Task: estimate the PBE result for a neutral Sb-site vacancy (V_Sb) in InAlPSb in Pmm2, no. 25 (periodic cell with 32 atoms).
Answer: total spin moment per cell 0.998 μ_B and maximum atom-resolved spin moment 0.051 μ_B

Task: estimate the PBEsol result for the (11-20) surface of Cs2PtCl3I3 in R3m (4.0 Å film) (remark: doubtful: it includes the strain energy of another functional's geometry).
Answer: surface energy γ 0.13 J/m²